{"compound": "Pb3ICl5", "system": "two-dimensional crystal", "method": "DFT-PBEsol", "remark": "doubtful", "ionization energy [eV]": 6.9}
{"compound": "rhombohedral SiGe", "space_group": "R-3m, #166", "system": "biaxially strained by +1.5% in the (0001) plane, cell otherwise fixed", "method": "DFT-HSE06", "computed bandgap energy [eV]": 1.0, "measured": "Si0.5Ge0.5 (alloy, amorphous): optical gap 1.43 eV (film, hydrogenated a-Si,Ge:H, about 50 at.% Ge, magnetron sputtered, Tauc plot)"}